First-principles data

β-Si3N4(0001) with NH2 and NH coverages of 6.0 and 6.0 nm⁻², etch step (*N)2(*NH)Si(SH) + H2O(g) → (*N)2(*NH)Si(OH) + H2S(g) (H2O replacing SH), cell area 1.50 nm² | transition-state theory on HSE06-D3(BJ)//r2SCAN+rVV10 with a CCSD(T) cluster correction (remark: r2SCAN+rVV10 missed its lab check on barriers; a higher saddle may lie on the way) | log10 of the rate of crossing the barrier in s⁻¹ (from the gas at 1 Torr, per free site, 25 °C): -25.4 | log10 of the rate of crossing the barrier in s⁻¹ (from the gas at 1 Torr, per free site, 250 °C): -13.7 | log10 of the rate of crossing the barrier in s⁻¹ (from the gas at 1 Torr, per free site, 600 °C): -7.4 | log10 of the rate constant of crossing the barrier in s⁻¹ (from the adsorbed state, 25 °C): -20.9 | log10 of the rate constant of crossing the barrier in s⁻¹ (from the adsorbed state, 250 °C): -7.0 | log10 of the rate constant of crossing the barrier in s⁻¹ (from the adsorbed state, 600 °C): 0.3
4H-carborundum, point defect Al(Si), 4H structure, h site of the Si sublattice, defect charge -1, 1 × 10^20 defects per cm³, scattering by free carriers omitted, mean over directions | PBEsol (partly with r2SCAN force constants) + T-matrix and Boltzmann transport (remark: the same calculation in r2SCAN missed its lab check on dopants that give free carriers; the defect's scattering is probably a little low) | lattice thermal conductivity at 300 K (with only the defect's force-constant change): 375 W/(m K)
amorphous Ga-Zn oxide (Ga:Zn = 5:1), O atom (neighbours Ga at 1.80 Å (which has 4 O), Ga at 1.82 Å (5 O), Ga at 2.26 Å (5 O); 2.73 Å from the defect) at interstitial H (charge -1; as H on metal; nearest metals Ga at 1.7 Å, Ga at 2.0 Å, Ga at 2.2 Å, Ga at 2.7 Å and Ga at 2.9 Å) | LAK on r2SCAN geometries (remark: such values missed their lab check; a learned potential made the glass; usually not the lowest form at this charge) | quadrupole coupling C_Q of ¹⁷O: 5.27 MHz | field-gradient asymmetry η: 0.40
amorphous InGaZnO4 with a low mass density of 5.24 g cm⁻³, Ga atom (bonded to 5 O; 3.81 Å from the defect) at an O vacancy holding one H (charge +1; as H on metal; the missing O was bonded to 2 In and 2 Zn; nearest metals In at 2.0 Å, Zn at 2.2 Å, In at 2.2 Å, Zn at 2.3 Å and Ga at 3.4 Å) | LAK on r2SCAN geometries (remark: such values missed their lab check; a learned potential made the glass) | quadrupole coupling C_Q of ⁷¹Ga: -15.7 MHz
gaseous CoCp(CO)⁺, quartet, cation of: carbonyl(cyclopentadienyl)cobalt | B2GP-PLYP-D3(BJ)//ωB97X-D3(BJ) (remark: the doublet is spin-contaminated, so the true gap may differ much; a ground state's spin is unsure) | electronic energy of the doublet relative to the quartet: 0.05 eV
wurtzite GaN (space group P63mc), Li on Ga's site next to O on N's site, in its lowest form at each charge | HSEsol (remark: not checked against measurements) | lowest principal value of the elastic dipole (positive if it expands the crystal) (charge -1, Fermi level at the valence band top): -0.5 eV | middle principal value of the elastic dipole (positive if it expands the crystal) (charge -1, Fermi level at the valence band top): 0.3 eV | highest principal value of the elastic dipole (positive if it expands the crystal) (charge -1, Fermi level at the valence band top): 1.3 eV
GaMe3-adsorbed clean Ir(111) slab, intact molecule, surface coverage 0.98 nm^-2 | r2SCAN+rVV10 (remark: this method missed its lab check; at best metastable, as a reacted form is lower in r2SCAN+rVV10) | adsorption energy (negative if bound): -0.57 eV
the aqueous equilibrium [Ce(C2O4)(H2O)6]⁺ + C2O4²⁻ ⇌ [Ce(C2O4)2(H2O)4]⁻ + 2 H2O, ligand, in any protonation state: oxalate | ωB97M-V/SMD//B3LYP-D4 with no outer waters (remark: this method missed its lab check; the method's mean absolute error on like measurements is 8.1 log units) | log10 of the binding constant at 25 °C: 10.4 | standard Gibbs energy of reaction at 25 °C: -59.4 kJ/mol
gas-phase abstraction reaction of IrF6 with CH3 to give IrF5 and CH3F | PW6B95-D3(BJ) on a saddle from the learned potential OrbMol-v2 (remark: not checked against measurements; DFT didn't confirm this saddle; strong spin-orbit coupling is left out) | transition-state electronic energy relative to the separated reactants (triplet path): -49.4 kJ/mol
polar orthorhombic (Pca21) ZrO2 with Pb on 3.12% of the cation sites and compensating vacancies on 1.56% of the O sites, stress-free, one quasi-random Zr31PbO63 cell, uniform polarization reversal with oxygen crossing the cation planes, through Pbcm | PBEsol (remark: not checked against measurements) | switching barrier: 128.5 meV per formula unit | energy of the reversed state relative to the start, with the dopants left in place: 0.0 meV per formula unit | spontaneous polarization (half the charge switched along c): 64.6 μC/cm²
a-InGaZnO (In:Ga:Zn = 4:1:1), O atom (bonded to 2 In and 1 Ga; 3.34 Å from the defect) at interstitial H (charge -1; as H on metal; nearest metals In at 1.8 Å, In at 2.5 Å, In at 2.9 Å, Zn at 3.3 Å and Zn at 3.5 Å) | r2SCAN (remark: not checked against measurements; a learned potential made the glass; usually not the lowest form at this charge; includes a lasting rearrangement of the glass; without the cell's charged background, about 0.2 eV higher per unit of positive charge; with the core hole its sign may differ) | initial-state O 1s binding-energy shift (relative to its element's mean in the defect-free film): -0.01 eV | initial-state O 1s binding-energy shift (relative to the same atom without the defect): -0.04 eV
substitutional N on the O site in amorphous Ga-Zn-O (Ga:Zn = 1:5), averaged across sites | DD-PBE0 (remark: a learned potential made the glass; not checked against measurements, and a related check on crystals missed) | transition level below conduction band (+1/-1): 1.55 eV | transition level above valence band (+1/-1): 2.04 eV